First-principles data

RbNaCu2O4 (space group P21/m) by r2SCAN+rVV10 => density 3.99 g/cm³, energy above competing phases 22 meV/atom, cohesive energy 3.85 eV/atom
potassium iron(II) fluoride (KFeF3) (space group I4/mcm) by r²SCAN => density 3.64 g/cm³, energy above competing phases 10 meV/atom, cohesive energy 4.32 eV/atom
LiSnTl (space group F-43m) by r²SCAN => density 6.80 g/cm³, energy above competing phases 84 meV/atom, cohesive energy 2.44 eV/atom, states at Fermi level 0.11 per eV per atom
Mg7Ni2O10 (space group P4/mmm) by r²SCAN => density 4.17 g/cm³, energy above competing phases 108 meV/atom, cohesive energy 5.00 eV/atom
LaO6Ta2 (space group Cmmm) by r²SCAN => density 7.96 g/cm³, energy above competing phases 37 meV/atom, cohesive energy 7.39 eV/atom, states at Fermi level 0.29 per eV per atom
Fe2Mn3Ni20Sc5 (space group C2) by r²SCAN => density 7.37 g/cm³, energy above competing phases 26 meV/atom, cohesive energy 4.73 eV/atom, states at Fermi level 0.89 per eV per atom
Cr3MnB4 (space group Pmm2) by PBE => density 6.32 g/cm³, energy above competing phases 17 meV/atom, cohesive energy 5.66 eV/atom, states at Fermi level 0.64 per eV per atom
O6Sr3Tm2 (space group R3) by r²SCAN => density 6.49 g/cm³, energy above competing phases 85 meV/atom